DFT results

| formula | space group | theory | result |
|---|---|---|---|
| Pd5Ba2B4 | No. 12 | r²SCAN | plasma energy 2.96 eV; root-mean-square Fermi velocity 4.24 ×10⁵ m/s; ρλ 26.7 ×10⁻¹⁶ Ω m²; minimum unscreened plasma frequency 1.39 eV; maximum plasma energy ħω_p 3.98 eV; product of bulk resistivity and mean free path (ρ_0λ) along the optimal axis 16.3 ×10⁻¹⁶ Ω m² |
| UNCl | C2/m | r²SCAN+rVV10 | U–N nearest-neighbor distance 2.26 Å; U–Cl nearest-neighbor distance 2.89 Å |
| Rb2ClF6 | I4/mmm | r²SCAN | electron m* (∥ c) 24 m_e |
| Ti2VO10P2 | No. 14 | r²SCAN+U | dE_g/dP -11.9 meV/GPa; computed volume deformation potential of the band gap a_V 1.23 eV; computed slope of the minimum direct gap vs. ln(V/V_0) 1.23 eV; logarithmic volume derivative of the magnetic moment 0.23; hydrostatic bulk modulus 103 GPa |